At the LDA level, wurtzite AlN containing 25 at.% scandium relative to total cations (biaxially strained (+1%) (0001) film, single Al$_{36}$Sc$_{12}$N$_{48}$ SQS, coherent polarization reversal through the layered hexagonal phase) (remark: the same calculation in r2SCAN+rVV10 missed its lab check; real films switch at far lower fields) shows an intrinsic coercive field from the path's steepest slope (forward) of 19.1 MV/cm and an intrinsic coercive field from the path's steepest slope (backward) of 18.6 MV/cm.
According to PBEsol on HSE06 geometries, a native O interstitial (O$_{i}$) in hexagonal La$_{2}$O$_{3}$ (charge -1, spin 1/2, about C2h symmetry, nucleus: O with 6 O at 2.45 to 2.63 Å and 6 La at 2.65 to 2.69 Å, part of the defect and with the most spin) (remark: this charge is never the stable one) has an isotropic ¹⁷O hyperfine coupling a of -24.2 MHz, an axial ¹⁷O hyperfine coupling b (A∥ = a + 2b) of -89.9 MHz, a quadrupole coupling eQVzz/h of ¹⁷O of -10.3 MHz and a net spin on the atom (in its Voronoi cell) of 0.601 electrons.
According to r2SCAN+rVV10, the reaction PH3(g) → PH2* + H* (dissociative adsorption; PH2 goes to the Ga atom and H to the P atom) at two bonded surface atoms (bare Ga and bare P) on pristine GaP(110) (A$_{cell}$ = 1.25 nm²) has a change in the cell's outward dipole (at the transition state, from the surface before the step) of 0.20 e Å and a change in the cell's outward dipole (with the products adsorbed, from the surface before the step) of -0.08 e Å.
At the scalar-relativistic LDA level, a free pair of neutral technetium and lutetium atoms (for the lowest-energy unrestricted determinant found) (remark: unlike r2SCAN's) shows a net number of unpaired spins (0.4 Å apart) of 2.
At the r2SCAN level, a vacancy–Hf defect pair (V$_{Si}$–Hf$_{Si}$) in quartz (SiO$_{2}$) [P3$_{2}$21] (in the q = 0 charge state) (remark: such values missed their lab check) shows an initial-state O 1s binding-energy shift from the perfect crystal (one atom 1.1 Å from the defect's centre) of 5.13 eV, an initial-state O 1s binding-energy shift from the perfect crystal (one atom 1.6 Å from the defect's centre) of 2.56 eV, an initial-state O 1s binding-energy shift from the perfect crystal (one atom 1.8 Å from the defect's centre) of 2.41 eV, an initial-state O 1s binding-energy shift from the perfect crystal (one atom 1.9 Å from the defect's centre) of -1.24 eV, an initial-state O 1s binding-energy shift from the perfect crystal (one atom 2.9 Å from the defect's centre) of -1.01 eV and an initial-state O 1s binding-energy shift from the perfect crystal (one atom 3.1 Å from the defect's centre, the lower in value of 2 sorts there) of -0.68 eV.
At the PBEsol level, polar orthorhombic (Pca21) Hf0.5Zr0.5O2 with Lu on 6.25% of the cation sites and compensating vacancies on 1.56% of the O sites (stress-free, one quasi-random Hf15Zr15Lu2O63 cell, uniform polarization reversal with oxygen crossing the cation planes, through Pbcm) (remark: not checked against measurements) shows a switching barrier of 153.2 meV per formula unit, an energy of the reversed state relative to the start, with the dopants left in place of 2.9 meV per formula unit and a spontaneous polarization (half the charge switched along c) of 66.3 μC/cm².
According to ωB97X-D3(BJ), gaseous HfF4(py) (name: tetrafluoro(pyridine)hafnium) has a shortest Hf-F distance (center to ligand) of 1.921 Å, a longest Hf-F distance (center to ligand) of 1.932 Å, a Hf-N distance of 2.404 Å, a smallest F-Hf-F angle of 98 degrees, a largest F-Hf-F angle of 122 degrees and a smallest F-Hf-N angle of 81 degrees.
At the harmonic transition-state theory on RPBE//rev-vdW-DF2 level, the reaction Ir(EtCp)* + H* → Ir* + EtCpH* on Ir(111) (EtCpH: 1-ethylcyclopentadiene) (remark: the path may rise further; only an estimate, as no saddle converged) shows a log10 of the forward rate constant in s⁻¹ (200 °C, per site at unit coverages) of -15.7, a log10 of the forward rate constant in s⁻¹ (300 °C, per site at unit coverages) of -11.2, a log10 of the forward rate constant in s⁻¹ (400 °C, per site at unit coverages) of -8.1 and a log10 of the backward rate constant in s⁻¹ (300 °C, per site at unit coverages) of 6.9.
According to PBEsol, tetragonal P42/nmc HfO$_{2}$ with La substituting 6.25% of the cation sites and charge-compensating vacancies on 1.56% of the O sites (-2% biaxial strain relative to the polar phase's (111) plane, lowest-energy orientation for this phase, one Hf$_{30}$La$_{2}$O$_{63}$ SQS cell) (remark: not checked against measurements; the tetragonal cell is distorted, and is tetragonal only on average) has a mean optical permittivity of 5.14.
According to r2SCAN, an O atom (bonded to 2 In and 1 Ga; 3.79 Å from the defect) at interstitial H (charge +1; as a hydroxyl; nearest metals Ga at 2.3 Å, In at 2.5 Å, In at 2.5 Å, Ga at 2.7 Å and Ga at 2.9 Å) in amorphous In-Ga mixed oxide with a molar In-to-Ga ratio of 1:2 (remark: not checked against measurements; a learned potential made the glass; without the cell's charged background, about 0.2 eV higher per unit of positive charge; with the core hole its sign may differ) has an initial-state O 1s binding-energy shift (relative to its element's mean in the defect-free film) of 0.30 eV and an initial-state O 1s binding-energy shift (relative to the same atom without the defect) of 0.14 eV.
According to HSE06 on r2SCAN geometries, an additional Cu atom in organosilicate glass (SiCOH) containing one CH3 group for every three Si (Fermi energy at midgap) (remark: not checked against measurements; the glass is a bond-switching model) has a most stable charge state of 1 e.
At the TASK on r2SCAN geometries level, 1.3×10²¹ cm⁻³ In-doped SiC (polytype 4H, P63mc, C-site dopant fraction 2.78%) (periodically repeated neutral dopants, h site coordinated by 4 Si, r2SCAN lattice constants of the pristine host, site symmetry 3m, no SOC) (remark: not checked against measurements; another form is close in energy, and other methods may prefer it) shows a theoretical mean energy of the third-lowest majority-spin impurity band in the gap (above the valence band edge) of 1.92 eV, a theoretical bottom of the third-lowest majority-spin impurity band in the gap (above the valence band edge) of 1.54 eV, a theoretical top of the third-lowest majority-spin impurity band in the gap (above the valence band edge) of 2.22 eV, a filling of the third-lowest majority-spin impurity band in the gap of 88 %, a share on In of the third-lowest majority-spin impurity band in the gap of 31 % and a share on In's neighbors of the third-lowest majority-spin impurity band in the gap of 25 %.
According to r2SCAN+rVV10, Au/1T-HfS$_{2}$ monolayer with one upper-face S monovacancy (one Au atom, no substrate) (where the adatom comes to rest after approaching the upper face) (remark: this method missed its lab check) has a height above the sheet's mid-plane of 1.61 Å.
At the r2SCAN level, Sn on Si's site at the Si core of the basal 30° Shockley partial in SiC [P6$_{3}$mc] (4H polytype, Burgers vector 1/3⟨1-100⟩, line along ⟨11-20⟩, glide plane (0001), core structure: glide set, with its core atoms paired along the line, one defect per 12.3 Å of line) (remark: this method missed its lab check in Si) shows a binding energy to the dislocation (positive if they attract, charge 0) of 0.62 eV.
At the LDA level, rutile TiO2 with 2 Ga for Ti and 1 Mo for Ti in 8 formula units (lowest arrangement found, stress-free, space group Imm2, the ideal rutile cell's axes a ≤ b) (remark: the same calculation in PBEsol on the r2SCAN+rVV10 structure missed its lab check) shows an optical permittivity along a of 6.52, an optical permittivity along b of 6.52 and an optical permittivity along c of 7.39.
According to PBEsol + Landauer transport, the RhSi grain boundary (MnP structure type, asymmetric, 41°, planes (1 $\bar{1}$ 3)/($\bar{2}$ $\bar{3}$ 4)) (remark: the same calculation in r2SCAN missed its lab check on pure metals' clean boundaries; may not be converged) has a specific resistance of 4.23 fΩ m², a mean electron reflection probability (incident from the (1 -1 3) grain) of 56.6 %, a mean electron reflection probability (incident from the (-2 -3 4) grain) of 61.7 % and a Landauer conductance per area of 0.1399 ×10¹⁵ S/m².